Computed values

Formula & Space group & System & Theory & Remark & Result \\
\hline
clean RuAl(110) surface & - & C atom (in C2H6Al; bonded to 3 H and Al, and to Ru of the surface) of reacted AlMe2Cl (split into C2H6Al (on Ru) and Cl (on Al and Ru)), coverage = 1.00/nm2 & RPBE ΔSCF on r²SCAN+rVV10 geometries & its lab check passed, but had no case like this; other products may be lower & E$_B$(C 1s) (E$_F$ = 0, calibrated to one experimental line) 283.61 eV \\
alpha-quartz silica & P3$_2$21 & pair made of silicon-site phosphorus and oxygen-site sulfur, charge +1, atom: S with 1 P at 2.00 Å and 1 Si at 2.13 Å, part of the defect & r²SCAN ΔSCF & such values missed their lab check, which had only other elements & S 2p core-level binding energy shift relative to substitutional S on the O site in charge state 0 1.98 eV; initial-state S 2p binding-energy shift with respect to the S_O defect with charge 0 2.01 eV; final-state screening term in ΔE$_B$(S 2p) relative to S_O(q = 0) -0.03 eV \\
deposition of TiSi$_2$(s) from TiF$_4$(g) and 4/3 Si$_3$H$_8$(g), releasing 2 SiF$_2$(g) and 16/3 H$_2$(g) & - & - & RPBE//rev-vdW-DF2 & this method missed its lab check, putting depositions too far uphill & ΔE$_{rxn}$ (electronic) 2.08 eV; reaction free energy at 200 °C with each gas at 1 bar -0.83 eV; reaction free energy at 300 °C with each gas at 1 bar -1.37 eV; reaction free energy at 400 °C with each gas at 1 bar -1.92 eV \\
the reaction HCN* → CH* + N* on Cu(111) & - & - & r²SCAN+rVV10//rev-vdW-DF2 & the same calculation in rev-vdW-DF2 missed its lab check & transition-state energy relative to the adsorbed reactant 2.15 eV; TS energy vs. gas-phase reactant 1.62 eV \\
gas-phase dissociative electron attachment e⁻ + Ru(CO)4(CNMe) → Ru(CO)4⁻ + CNMe & - & CNMe: methyl isocyanide & PBE0-D3(BJ)//ωB97X-D3(BJ) & not checked against measurements & thermochemical threshold at 0 K -0.21 eV \\
amorphous In-Ga-Zn-O (In:Ga:Zn = 4:2:3) & - & Zn atom (bonded to 4 O at 1.87 to 2.03 Å), pristine structure from quench run 2 & r²SCAN with semicore states & such values missed their lab check; a learned potential made the glass & C_Q (e²qQ/h) of ⁶⁷Zn 20.3 MHz \\
SiMe2(NMe2)2 adsorbed on bare bixbyite Y2O3(111) & - & coverage 0.52 per nm², intact & HSE06-D3//r²SCAN+rVV10 & not checked against measurements & E$_{ads}$ (negative for stable adsorption) -1.78 eV \\
amorphous Si$_3$N$_4$ surface with 4.3 NH$_2$ nm⁻² and 4.3 NH nm⁻² & - & reaction imidazole → N2C3H3* + H* (by N-H scission, opening one of the surface's Si-N bonds), 1.16 nm² supercell, gas pressure 10 Pa & transition-state theory on optB88-vdW//r²SCAN+rVV10 & r2SCAN+rVV10 missed its lab check on sticking probabilities; its edge-sharing tetrahedra may be unusually reactive; one patch of a glass that a learned potential made; the product can fall back, so it assumes a further step that takes 1 s; the slab has a lower form & log10 of the net rate per site in s⁻¹ at 150 °C, ignoring competing reactions -4.7; log10 of the net rate per site in s⁻¹ at 250 °C, ignoring competing reactions -6.3; log10 of the net rate per site in s⁻¹ at 350 °C, ignoring competing reactions -7.3; log10 of the net rate per site in s⁻¹ at 450 °C, ignoring competing reactions -8.1 \\